Relaxed structures from a DFT study of interstitial B near the interface of amorphous Al2O3 on amorphous InGaZn4O7

They can include metastable forms and reference structures, such as a clean host or a free molecule. Learned potentials proposed many of the starting structures, and made any amorphous part.

A periodic cell (Al52BGa11In11O155Zn44, charge +1), relaxed in r2SCAN:
274
Lattice="11 0 0 0 11 0 0 0 25.5228" pbc="T T T"
O 2.212 0.328 -0.001
Al 3.655 1.357 0.042
Zn 3.608 4.403 0.046
Zn 0.584 1.335 0.201
O 5.557 3.915 0.171
O 8.586 7.76 0.181
Al 10.722 4.584 0.339
Zn 2.306 6.948 0.327
Zn 10.546 7.903 0.425
Zn 5.11 8.643 0.363
Ga 6.67 0.511 0.52
O 7.033 9.741 0.588
In 7.585 5.822 0.654
O 3.228 8.835 0.783
Zn 8.623 2.332 1.419
O 3.003 5.604 1.443
O 6.015 7.203 1.425
O 3.971 1.878 1.705
O 10.422 1.56 1.815
O 6.883 1.366 2.136
O 7.754 3.997 2.064
O 10.863 4.479 2.126
O 0.848 7.617 2.098
In 7.728 8.453 2.132
In 5.707 3.205 2.283
Zn 4.468 6.532 2.384
Zn 1.346 5.719 2.556
O 8.69 6.603 2.571
Zn 2.352 8.89 2.595
Zn 10.639 10.9 2.77
Ga 3.034 0.96 3.026
O 9.502 9.351 2.999
O 1.639 10.683 3.007
Zn 0.296 2.799 3.158
O 4.853 4.886 3.335
Zn 10.445 7.652 3.511
O 3.77 7.909 3.627
In 8.875 4.836 3.671
O 6.915 9.554 3.693
O 2.128 2.425 3.783
O 4.364 10.991 3.839
Zn 6.28 0.624 3.859
O 5.481 2.514 4.382
O 1.897 5.475 4.444
Zn 5.223 8.949 4.486
In 3.373 3.854 4.632
Ga 8.608 9.991 4.645
O 10.136 3.379 4.687
O 10.238 0.159 4.792
O 0.897 8.401 4.846
Zn 5.673 5.775 4.864
Zn 1.044 10.361 5.023
O 9.876 6.341 5.073
Zn 2.578 7.301 5.071
O 7.498 5.036 5.307
O 7.623 0.418 5.392
Zn 4.222 0.523 5.711
In 0.304 4.841 5.732
O 6.271 7.383 5.676
Zn 9.354 1.552 5.932
O 8.843 8.649 5.912
Ga 8.052 6.855 6.009
O 4.566 4.657 6.089
O 2.353 0.215 6.16
In 6.378 3.261 6.191
O 4.947 9.74 6.247
O 1.716 3.543 6.617
In 10.729 8.018 6.574
O 3.205 7.682 6.852
Zn 6.557 10.772 6.901
O 5.335 1.457 7.045
Zn 1.397 1.613 6.976
O 8.138 2.508 7.157
Zn 5.275 8.117 7.326
O 0.414 6.177 7.421
Zn 2.784 9.588 7.374
O 10.602 1.429 7.599
O 0.792 9.36 7.672
O 8.498 6.835 7.868
Zn 4.525 5.082 7.973
O 6.101 4.024 8.238
Zn 2.158 6.772 8.168
O 6.65 9.587 8.421
Zn 9.596 2.872 8.545
Ga 1.831 3.792 8.476
Zn 4.159 1.236 8.57
Zn 10.974 10.804 8.627
O 5.394 6.726 8.716
Zn 6.905 2.357 8.778
O 2.441 2.087 8.861
Zn 10.037 5.733 8.903
O 3.746 10.346 8.914
Zn 7.053 5.63 9.032
O 2.928 5.105 9.065
In 8.177 8.466 9.246
O 0.201 3.965 9.299
O 8.586 4.498 9.423
O 9.409 10.108 9.668
O 2.441 7.649 9.857
O 5.626 1.396 9.957
Zn 5.599 10.247 9.997
O 8.451 2.027 10.095
O 10.425 7.09 10.248
Zn 4.39 7.087 10.329
O 1.044 10.955 10.292
In 2.767 9.648 10.67
Ga 8.44 0.325 10.753
O 7.428 7.252 10.766
In 2.078 1.677 10.954
Ga 1.074 7.18 11.023
Ga 8.306 3.661 11.148
O 4.733 8.816 11.118
Zn 0.251 4.32 11.248
Ga 5.327 2.498 11.406
O 3.608 3.171 11.419
O 6.483 3.981 11.44
Zn 3.384 5.072 11.395
Zn 10.714 9.907 11.366
O 7.115 10.247 11.397
O 3.421 0.301 11.818
Zn 9.061 6.928 11.809
O 9.519 4.887 11.863
O 1.481 5.642 12.044
O 1.262 8.751 11.963
O 0.614 2.615 12.08
Zn 6.349 8.329 12.133
O 9.59 0.338 12.219
O 9.583 8.681 12.621
B 4.099 6.675 12.802
O 8.433 2.625 12.929
Zn 6.617 5.229 12.973
O 5.571 1.617 13.109
Ga 10.158 1.926 13.101
O 5.378 6.71 13.097
Zn 8.258 9.994 13.172
Al 4.105 0.461 13.405
O 3.092 7.241 13.632
Zn 0.194 8.562 13.64
O 8.148 6.246 13.679
Zn 9.681 5.138 13.813
Al 1.822 5.859 13.968
Zn 1.583 2.602 14.145
O 6.911 8.662 14.054
Ga 7.136 2.219 14.192
Zn 4.366 3.131 14.186
O 2.761 4.325 14.159
O 0.17 6.666 14.155
O 0.262 1.093 14.265
O 3.188 1.549 14.348
O 4.408 9.893 14.273
O 10.641 3.662 14.426
O 6.263 3.95 14.42
O 7.315 0.052 14.585
O 1.483 9.533 14.746
Al 3.097 8.747 14.807
Al 7.75 7.385 14.988
Al 6.005 9.88 15.178
Al 0.532 10.904 15.461
O 1.724 5.902 15.838
O 7.985 2.012 15.874
O 9.257 7.747 15.909
O 9.812 10.383 15.885
O 4.355 5.663 15.976
Al 0.114 6.765 15.988
Al 8.31 0.307 16.052
Al 2.977 4.429 16.125
Al 5.958 4.816 16.056
O 6.8 6.472 16.139
O 4.601 3.234 16.193
Al 10.865 3.798 16.155
O 1.569 3.199 16.255
O 5.432 0.197 16.53
O 3.308 8.266 16.48
O 10.166 5.407 16.607
O 6.57 8.979 16.631
O 0.995 0.488 16.975
O 7.444 4.256 17.038
O 0.468 8.23 17.015
Al 9.86 8.991 16.998
Al 4.903 1.79 17.141
O 9.957 2.906 17.307
Al 3.636 6.464 17.426
Al 1.679 1.944 17.526
Al 8.034 2.633 17.59
Al 8.667 5.387 17.597
O 7.853 0.035 17.75
Al 6.502 7.483 17.732
Al 2.066 8.645 17.74
O 3.073 4.754 17.907
Al 6.186 10.275 17.949
O 3.349 1.508 17.95
O 6.239 2.373 18.216
O 5.147 6.506 18.399
O 7.868 6.65 18.537
O 2.534 7.219 18.605
O 9.58 9.453 18.679
O 2.319 10.012 18.793
O 1.176 2.905 18.928
O 5.977 8.821 18.995
O 8.846 1.937 19.138
Al 10.283 3.088 19.138
O 9.24 4.596 19.142
Al 3.42 0.315 19.248
O 5.189 0.156 19.307
Al 9.023 0.171 19.27
Al 2.555 4.17 19.463
Al 5.808 3.123 19.735
O 4.006 3.131 20.092
O 6.529 4.714 20.073
O 1.196 5.293 20.05
Al 5.261 5.947 20.075
O 0.795 8.401 20.149
Al 10.07 8.516 20.081
Al 8.228 5.65 20.173
O 10.752 0.266 20.257
Al 2.094 6.966 20.312
Al 1.26 10.128 20.403
O 9.375 7.019 20.479
Al 5.091 8.667 20.541
O 3.634 5.605 20.623
O 7.819 10.803 20.56
O 2.525 0.393 20.775
Al 6.175 0.366 20.868
O 10.611 3.041 20.96
O 3.362 8.357 20.966
O 5.963 2.088 21.154
O 5.92 7.192 21.166
Al 0.637 4.388 21.43
O 5.35 10.001 21.643
Al 10.805 1.434 21.679
O 9.589 9.208 21.659
Al 4.304 2.649 21.843
O 2.25 3.773 22.046
O 8.416 5.569 22.042
O 1.881 6.641 22.127
Al 9.074 7.312 22.206
Al 8.455 10.489 22.24
O 1.011 10.07 22.357
O 9.288 1.137 22.529
Al 3.341 5.352 22.502
Al 2.408 0.319 22.571
Al 3.018 8.087 22.736
O 4.013 1.158 22.76
O 4.766 4.101 22.806
O 1.133 1.618 22.931
O 6.885 0.333 22.989
O 10.838 4.828 22.966
O 7.676 7.969 23.003
O 4.261 6.85 23.144
Al 6.022 7.242 23.074
Al 9.004 4.588 23.344
O 10.48 7.504 23.288
O 7.598 3.39 23.397
Al 10.666 9.323 23.374
Al 5.116 10.58 23.379
O 3.309 9.859 23.49
Al 7.945 1.67 23.554
Al 0.864 6.367 23.652
Al 1.699 3.269 23.773
O 9.01 9.961 23.91
Al 6.084 4.232 23.997
O 2.334 5.108 24.09
O 5.797 8.885 24.093
O 6.575 5.899 24.202
O 1.981 7.879 24.212
Al 7.741 8.905 24.565
O 3.078 2.748 24.752
Al 2.157 9.579 25.009
O 5.083 0.423 25.084
O 0.442 3.164 25.1
O 9.111 4.74 25.128
O 0.337 9.547 25.091
O 8.038 1.488 25.284
O 0.39 6.152 25.425

A periodic cell (Al52BGa11In11O155Zn44, charge +1), relaxed in r2SCAN:
274
Lattice="11 0 0 0 11 0 0 0 25.5228" pbc="T T T"
Al 3.622 1.374 0.054
Zn 3.574 4.418 0.059
Zn 0.551 1.35 0.204
O 5.529 3.924 0.177
O 8.554 7.758 0.17
Al 10.677 4.594 0.373
Zn 2.234 6.989 0.404
Zn 5.084 8.646 0.388
Ga 6.642 0.508 0.525
Zn 10.505 7.916 0.459
O 6.996 9.737 0.59
In 7.546 5.813 0.669
O 3.207 8.861 0.806
Zn 8.62 2.305 1.436
O 6 7.199 1.431
O 2.987 5.611 1.452
O 3.957 1.882 1.715
O 10.423 1.556 1.834
O 6.874 1.364 2.136
O 7.759 3.977 2.072
O 0.878 7.598 2.1
In 7.742 8.44 2.118
O 10.85 4.472 2.162
In 5.705 3.192 2.281
Zn 4.466 6.509 2.396
Zn 1.359 5.693 2.603
O 8.685 6.588 2.565
Zn 2.375 8.88 2.647
Zn 10.71 10.879 2.763
O 9.546 9.343 2.935
Ga 3.056 0.943 3.048
O 1.672 10.667 3.038
Zn 0.334 2.763 3.175
O 4.87 4.863 3.333
Zn 10.484 7.664 3.531
In 8.95 4.804 3.641
O 3.795 7.887 3.642
O 6.954 9.571 3.651
O 2.157 2.403 3.825
O 4.401 10.962 3.818
Zn 6.311 0.6 3.851
O 5.473 2.489 4.395
Zn 5.273 8.932 4.44
O 1.958 5.436 4.461
Ga 8.66 9.995 4.588
O 10.198 3.338 4.718
In 3.435 3.818 4.672
O 10.297 0.139 4.769
Zn 5.739 5.736 4.846
O 0.944 8.356 4.849
O 9.969 6.281 5.03
Zn 2.619 7.266 5.101
Zn 1.067 10.307 5.114
O 7.569 4.997 5.28
O 7.672 0.405 5.353
O 6.367 7.374 5.552
Zn 4.303 0.502 5.695
In 0.384 4.795 5.755
O 8.945 8.619 5.778
Zn 9.43 1.541 5.878
Ga 8.145 6.849 5.888
O 4.651 4.641 6.107
O 2.45 0.173 6.182
In 6.449 3.224 6.17
O 5.044 9.727 6.21
In 10.772 7.933 6.596
O 1.84 3.525 6.651
Zn 1.513 1.606 6.943
O 3.279 7.656 6.865
Zn 6.65 10.743 6.897
O 5.404 1.415 7.055
O 8.196 2.423 7.12
Zn 5.357 8.108 7.226
O 0.594 6.134 7.427
Zn 2.847 9.54 7.412
O 10.719 1.417 7.554
O 0.837 9.385 7.552
O 8.756 6.87 7.71
Zn 4.67 5.06 8.005
O 6.247 3.984 8.221
Zn 2.349 6.75 8.266
O 6.752 9.56 8.419
Zn 9.721 2.829 8.455
Ga 1.974 3.744 8.514
O 5.614 6.712 8.505
Zn 4.22 1.084 8.566
Zn 0.108 10.8 8.608
Zn 6.949 2.243 8.714
Zn 7.302 5.614 8.75
O 2.557 2.028 8.903
Zn 10.28 5.722 8.922
O 3.863 10.195 8.977
O 3.1 5.028 9.138
In 8.329 8.435 9.149
O 8.806 4.467 9.199
O 0.374 3.93 9.373
O 9.519 10.084 9.595
O 5.676 1.328 9.908
O 8.588 2.016 10.023
O 2.431 7.556 9.963
Zn 5.676 10.123 10.077
O 10.454 7.08 10.292
O 1.154 10.854 10.276
O 7.558 7 10.43
Zn 5.531 7.212 10.367
Ga 8.543 0.306 10.663
In 2.88 9.479 10.749
Ga 8.399 3.712 10.879
In 2.144 1.588 10.971
Ga 1.082 7.155 11.124
Zn 3.399 5.038 11.22
Zn 0.343 4.269 11.324
Zn 10.747 9.805 11.296
O 7.169 10.349 11.29
Ga 5.405 2.379 11.371
O 6.659 3.742 11.403
O 4.816 8.724 11.362
O 3.703 3.105 11.596
O 9.545 4.824 11.787
O 4.969 5.968 11.768
Zn 8.992 6.869 11.803
O 3.455 0.221 11.853
O 9.674 0.27 12.122
O 0.68 2.534 12.129
O 1.573 5.616 12.107
O 1.261 8.732 12.067
O 9.439 8.647 12.546
Zn 6.415 5.188 12.759
Ga 10.176 1.757 12.991
Zn 7.85 9.689 12.977
O 5.615 1.534 13.104
Zn 5.029 7.635 13.055
O 8.602 2.722 13.207
Al 4.089 0.476 13.444
O 7.98 6.096 13.623
Zn 0.03 8.681 13.649
Zn 9.289 4.661 13.748
Zn 4.263 3.254 13.912
Al 1.389 5.652 14.067
O 6.652 8.501 14.067
Ga 7.097 2.182 14.159
Zn 1.54 2.628 14.2
O 0.051 6.863 14.207
O 3.209 1.649 14.326
O 6.165 3.939 14.329
O 2.737 4.416 14.271
O 2.712 7.212 14.316
O 0.032 4.214 14.37
O 4.212 9.915 14.375
O 0.072 1.337 14.48
B 3.979 6.703 14.613
O 7.204 10.898 14.566
O 1.248 9.736 14.8
Al 7.631 7.28 14.932
Al 2.791 8.923 15
Al 5.856 9.82 15.187
Al 0.322 0.049 15.578
O 4.114 5.948 15.805
O 7.856 1.953 15.88
O 9.042 7.872 15.876
Al 5.966 4.736 15.996
O 1.318 5.663 16.043
Al 10.854 6.885 15.964
O 9.669 10.459 15.955
Al 8.1 0.243 16.055
O 6.646 6.431 16.127
Al 0.046 4.179 16.201
Al 2.895 4.407 16.151
O 1.596 3.144 16.266
O 4.598 3.448 16.258
O 5.361 0.273 16.532
O 9.884 5.569 16.559
O 3.096 8.391 16.653
O 6.313 8.962 16.666
O 7.396 4.242 16.981
Al 9.68 9.048 17.018
O 0.863 0.502 17.111
Al 4.864 1.886 17.132
O 0.284 8.274 17.053
O 10.017 3.145 17.221
Al 8.053 2.667 17.518
Al 3.458 6.599 17.499
Al 1.609 1.96 17.558
Al 8.54 5.395 17.633
Al 6.378 7.501 17.745
O 7.721 10.95 17.771
O 3.303 1.551 17.937
O 3.05 4.854 17.885
Al 1.823 8.703 17.898
Al 6.034 10.29 17.969
O 6.216 2.403 18.225
O 5.013 6.528 18.369
O 7.726 6.656 18.552
O 2.36 7.249 18.681
O 9.489 9.473 18.714
O 1.162 2.98 18.932
O 2.221 10.079 18.878
O 8.909 1.915 18.956
O 5.871 8.832 19.036
Al 10.268 3.154 19.075
Al 8.947 0.172 19.248
O 9.119 4.598 19.161
O 5.099 0.185 19.341
Al 3.339 0.386 19.28
Al 2.52 4.241 19.462
Al 5.751 3.143 19.737
O 3.949 3.167 20.077
O 6.445 4.746 20.077
O 1.125 5.317 20.08
Al 5.181 5.979 20.067
Al 9.991 8.546 20.104
Al 8.139 5.671 20.204
O 0.716 8.451 20.164
O 10.678 0.283 20.295
Al 1.997 6.994 20.383
O 9.287 7.045 20.477
Al 1.183 10.186 20.463
O 3.557 5.629 20.621
Al 5.01 8.692 20.582
O 7.768 10.878 20.574
O 2.45 0.471 20.819
Al 6.109 0.394 20.888
O 10.549 3.054 20.923
O 3.286 8.377 21.006
O 5.889 2.117 21.163
O 5.844 7.204 21.175
Al 0.587 4.371 21.44
Al 10.742 1.467 21.686
O 9.521 9.226 21.679
O 5.295 10.026 21.669
Al 4.218 2.679 21.847
O 2.215 3.774 22.055
O 8.374 5.581 22.058
O 1.824 6.659 22.166
Al 9.023 7.327 22.218
Al 8.408 10.527 22.252
O 0.957 10.095 22.391
O 9.235 1.173 22.548
Al 3.288 5.367 22.525
Al 2.35 0.356 22.614
O 3.959 1.188 22.788
O 4.712 4.125 22.811
Al 2.968 8.106 22.781
O 6.834 0.357 23.001
O 1.061 1.652 22.957
O 10.796 4.816 22.978
O 7.621 7.977 23.008
Al 5.967 7.253 23.09
O 4.207 6.86 23.16
O 10.437 7.515 23.293
O 7.548 3.408 23.406
Al 8.961 4.597 23.361
Al 10.613 9.338 23.406
Al 5.066 10.596 23.403
O 3.258 9.876 23.513
Al 7.892 1.693 23.573
Al 0.817 6.374 23.687
Al 1.647 3.294 23.799
O 8.959 9.979 23.922
Al 6.035 4.247 24
O 2.278 5.114 24.102
O 5.744 8.894 24.102
O 6.528 5.911 24.209
O 1.937 7.887 24.255
Al 7.695 8.91 24.569
O 3.031 2.767 24.773
Al 2.119 9.592 25.041
O 5.049 0.438 25.097
O 0.401 3.183 25.132
O 9.072 4.743 25.142
O 0.293 9.558 25.12
O 8.009 1.494 25.294
O 0.334 6.16 25.448
O 2.176 0.347 25.519

A periodic cell (Al52BGa11In11O155Zn44, charge +1), relaxed in r2SCAN:
274
Lattice="11 0 0 0 11 0 0 0 25.5228" pbc="T T T"
O 2.166 0.352 0
Al 3.612 1.38 0.066
Zn 3.574 4.425 0.059
Zn 0.541 1.351 0.226
O 5.529 3.931 0.178
O 8.547 7.763 0.172
Al 10.669 4.598 0.365
Zn 2.223 6.993 0.4
Zn 5.076 8.65 0.388
Ga 6.638 0.511 0.524
Zn 10.5 7.921 0.452
O 6.985 9.739 0.594
In 7.544 5.814 0.668
O 3.197 8.861 0.801
Zn 8.617 2.301 1.443
O 2.982 5.616 1.449
O 5.999 7.2 1.427
O 3.953 1.881 1.725
O 10.414 1.548 1.852
O 6.874 1.364 2.137
O 7.752 3.98 2.07
O 0.868 7.601 2.08
In 7.734 8.446 2.127
O 10.841 4.475 2.154
In 5.697 3.189 2.29
Zn 4.463 6.51 2.391
Zn 1.35 5.696 2.595
O 8.694 6.595 2.567
Zn 2.357 8.884 2.654
Zn 10.717 10.883 2.822
O 9.53 9.348 2.964
O 1.67 10.667 3.046
Ga 3.048 0.936 3.061
Zn 0.334 2.772 3.172
O 4.864 4.863 3.333
Zn 10.469 7.654 3.51
In 8.938 4.806 3.642
O 3.789 7.886 3.634
O 6.943 9.548 3.68
Zn 6.324 0.584 3.845
O 2.154 2.411 3.818
O 4.412 10.952 3.803
O 5.464 2.478 4.406
O 1.938 5.435 4.455
Zn 5.245 8.937 4.46
Ga 8.652 9.975 4.625
O 10.189 3.341 4.711
In 3.421 3.826 4.676
O 10.289 0.122 4.812
Zn 5.731 5.739 4.844
O 0.93 8.329 4.814
O 9.95 6.279 5.047
Zn 2.611 7.26 5.087
Zn 1.038 10.274 5.231
O 7.556 4.989 5.277
O 7.666 0.401 5.362
O 6.354 7.365 5.59
Zn 4.334 0.551 5.665
In 0.365 4.797 5.76
O 8.918 8.606 5.839
Zn 9.431 1.559 5.887
Ga 8.124 6.82 5.935
O 4.652 4.639 6.103
O 2.487 0.227 6.155
In 6.449 3.219 6.185
O 4.996 9.728 6.232
O 1.851 3.562 6.634
In 10.769 7.904 6.574
O 3.283 7.647 6.846
Zn 1.548 1.639 6.938
Zn 6.635 10.743 6.9
O 5.426 1.414 7.055
O 8.208 2.443 7.134
Zn 5.388 8.104 7.265
Zn 2.941 9.567 7.349
O 0.855 9.455 7.366
O 10.741 1.476 7.54
O 0.551 6.129 7.461
O 8.723 6.802 7.752
Zn 4.686 5.101 7.979
O 6.23 3.977 8.229
Zn 2.336 6.76 8.23
O 6.75 9.53 8.392
Zn 9.719 2.838 8.502
Ga 1.987 3.775 8.495
Zn 0.11 10.807 8.489
Zn 4.258 1.082 8.569
O 5.602 6.717 8.577
Zn 6.99 2.279 8.763
O 2.605 2.066 8.856
Zn 7.283 5.545 8.89
Zn 10.209 5.678 8.965
O 3.887 10.194 8.973
O 3.104 5.075 9.108
In 8.312 8.408 9.148
O 0.409 3.948 9.392
O 8.786 4.389 9.35
O 9.575 10.044 9.541
O 5.721 1.28 9.925
O 2.273 7.648 9.886
O 8.621 1.937 10.038
Zn 5.667 10.073 10.077
O 1.225 10.89 10.124
O 10.324 7.086 10.342
O 7.523 7 10.454
Zn 5.519 7.208 10.459
Ga 8.562 0.231 10.633
In 2.883 9.462 10.738
In 2.169 1.603 10.916
Ga 8.443 3.552 11.102
Zn 3.435 5.014 11.128
Ga 1.001 7.155 11.077
Zn 10.879 9.95 11.153
O 7.263 10.136 11.194
O 6.63 3.764 11.333
Ga 5.412 2.374 11.355
Zn 0.418 4.229 11.356
O 4.761 8.712 11.392
O 3.696 3.089 11.519
O 9.644 4.759 11.827
Zn 8.916 6.851 11.806
O 3.362 0.183 11.86
O 4.908 5.961 11.86
O 1.653 5.658 12.033
O 1.023 8.735 12.026
O 0.649 2.441 12.098
O 9.66 0.062 12.153
Zn 6.415 5.144 12.767
O 8.486 2.437 12.894
O 5.563 1.483 13.05
Ga 10.15 1.652 12.984
Zn 7.837 9.771 12.993
Zn 4.788 7.507 13.206
O 9.156 8.309 13.327
Al 4.04 0.484 13.423
O 8.023 6.029 13.485
Zn 0.029 8.543 13.718
Zn 9.659 5.087 13.759
O 2.819 7.579 13.776
Zn 4.272 3.222 13.905
Al 1.972 6.039 13.921
Ga 7.117 2.058 14.112
Zn 1.464 2.649 14.14
O 6.66 8.643 14.12
O 3.121 1.681 14.246
O 2.777 4.459 14.248
O 6.215 3.807 14.284
O 0.257 6.619 14.307
O 4.247 10.002 14.407
O 0.048 1.195 14.454
O 10.765 3.805 14.455
O 7.223 0.021 14.593
Al 7.917 7.457 14.603
O 1.25 9.648 14.828
Al 2.867 8.916 14.91
B 5.283 6.569 15.064
Al 5.873 9.868 15.228
O 6.562 6.421 15.552
Al 0.311 10.94 15.581
O 7.903 2.009 15.883
O 4.499 5.764 15.931
Al 6.045 4.553 15.952
O 9.646 10.295 15.951
Al 8.186 0.294 16.078
Al 2.981 4.397 16.126
O 1.998 6.037 16.063
Al 0.36 6.701 16.101
O 8.919 7.546 16.132
O 4.602 3.317 16.159
Al 10.865 3.811 16.171
O 1.57 3.227 16.289
O 5.38 0.287 16.563
O 3.167 8.401 16.58
O 10.345 5.434 16.742
O 6.305 8.989 16.746
O 7.564 4.393 16.881
Al 9.675 8.872 17.019
O 0.845 0.527 17.077
Al 4.859 1.871 17.148
O 0.344 8.226 17.052
O 9.935 2.924 17.296
Al 3.419 6.562 17.394
Al 8.055 2.735 17.548
Al 8.729 5.592 17.521
Al 1.604 1.97 17.555
O 7.746 0.047 17.786
Al 1.919 8.727 17.838
O 3.289 1.564 17.933
O 3.171 4.781 17.902
Al 6.366 7.699 17.97
Al 6.07 10.384 18.005
O 6.214 2.548 18.164
O 4.985 6.684 18.392
O 7.709 6.688 18.472
O 2.37 7.249 18.64
O 9.476 9.466 18.683
O 1.136 2.978 18.933
O 2.258 10.088 18.863
O 8.794 1.988 19.112
Al 10.23 3.152 19.132
O 9.161 4.667 19.081
O 5.942 8.978 19.162
Al 8.944 0.211 19.26
O 5.123 0.306 19.339
Al 3.348 0.421 19.292
Al 2.529 4.231 19.453
Al 5.748 3.17 19.738
O 6.434 4.787 20.037
Al 5.153 6.009 20.045
O 3.946 3.151 20.089
O 1.133 5.318 20.063
Al 8.135 5.669 20.147
Al 9.984 8.574 20.094
O 0.71 8.454 20.164
O 10.677 0.298 20.273
Al 1.996 7.001 20.351
O 9.222 7.091 20.433
Al 1.189 10.184 20.449
O 3.552 5.629 20.619
Al 4.993 8.715 20.635
O 7.765 10.868 20.583
O 2.443 0.476 20.815
Al 6.126 0.431 20.925
O 10.548 3.075 20.951
O 3.27 8.391 21.004
O 5.912 2.161 21.173
O 5.828 7.218 21.173
Al 0.603 4.391 21.442
Al 10.743 1.471 21.689
O 9.525 9.238 21.678
O 5.257 10.074 21.674
Al 4.223 2.693 21.856
O 8.393 5.572 22.013
O 2.219 3.782 22.059
O 1.817 6.66 22.151
Al 9.008 7.328 22.192
Al 8.407 10.531 22.253
O 0.947 10.107 22.378
O 9.238 1.172 22.55
Al 3.284 5.376 22.524
Al 2.344 0.364 22.613
O 3.954 1.201 22.785
O 4.711 4.14 22.816
Al 2.946 8.11 22.778
O 6.826 0.378 22.985
O 1.062 1.66 22.953
O 10.8 4.827 22.977
O 7.615 7.973 23.002
Al 5.96 7.255 23.093
O 4.198 6.875 23.157
Al 8.961 4.608 23.344
O 10.425 7.514 23.27
O 7.55 3.417 23.401
Al 10.604 9.338 23.392
Al 5.049 10.613 23.412
O 3.244 9.885 23.514
Al 7.894 1.703 23.57
Al 0.808 6.379 23.679
Al 1.644 3.299 23.803
O 8.945 9.979 23.919
Al 6.036 4.251 24.003
O 2.276 5.122 24.101
O 5.741 8.905 24.097
O 6.529 5.915 24.2
O 1.921 7.891 24.247
Al 7.688 8.907 24.568
O 3.028 2.772 24.778
Al 2.108 9.598 25.042
O 5.041 0.447 25.099
O 0.394 3.182 25.133
O 9.066 4.753 25.129
O 0.282 9.562 25.105
O 8.001 1.499 25.292
O 0.325 6.164 25.437
